Computed values

Task: estimate the DFT-r2SCAN result for Au4Mg2Ba3 (C2/m, No. 12).
Answer: ΔH_f -0.7 eV atom⁻¹

Q: What does DFT-r2SCAN give for CrP4 (C2/m, No. 12) (remark: metallic, and in good metals electrons carry most of the heat)?
A: The Pugh's ratio B/G is 1.28, the v_l is 7.55 km/s, the transverse acoustic velocity is 4.67 km/s, the Debye velocity is 5.15 km/s, the Debye temperature θ_D is 606 K and the minimum lattice thermal conductivity is 1.5 W m⁻¹ K⁻¹.

Q: What does DFT-r2SCAN give for SrCa2YPd (P4/mmm)?
A: The spectral width of the hyperbolic regime is 0.00 eV and the mean imaginary dielectric constant ε₂ due to interband transitions at wavelengths of 800 to 2500 nm is 32.

Task: estimate the DFT-r2SCAN result for Bi4Ni4Hf3 (I-42m, No. 121).
Answer: average volume per atom 21 Å3/atom

Task: estimate the r2SCAN+U result for Sr2Ca2Mn3TiO12 (Pm).
Answer: electron effective mass along b 0.35 mₑ, conduction-band effective mass along c 0.41 mₑ and electron effective mass along the a axis 9.9 mₑ

Task: estimate the r2SCAN shifted to the HSE06 gap result for Cd2La3Sb3O14 (R-3m, No. 166).
Answer: n(0) 1.97, ε_inf 3.88, refractive index n (λ = 589 nm) 2.01, Δn(λ → ∞) 0.003, birefringence value (Δn) at λ = 589 nm 0.003 and Abbe's number 37

Q: What does DFT-r2SCAN give for Ce3Al (Pm-3m)?
A: The shortest Ce–Al bond length is 3.35 Å and the d_NN(Ce–Ce) is 3.35 Å.

Task: estimate the DFT-r2SCAN result for Ga2Au4CuLa (R-3m, No. 166).
Answer: average QTAIM charge of La 1.71 e, average QTAIM charge of Cu 0.34 e, average QTAIM charge of Au -0.78 e and average QTAIM charge of Ga 0.53 e

Q: What does DFT-r2SCAN give for CuRhCa (Imma, No. 74)?
A: The computed energy gap is 0.0 eV.

Task: estimate the r2SCAN+U result for farringtonite-type MgCo2P2O8.
Answer: computed energy gap 3.8 eV

Q: What does DFT-r2SCAN give for ZnMnSb (P2_1/m, No. 11)?
A: The size of the spin moment per manganese atom with spin-orbit interaction included is 3.66 μ_B.

Task: estimate the r2SCAN+U result for calcite-type FeBO3.
Answer: conduction-band effective mass 14.00 mₑ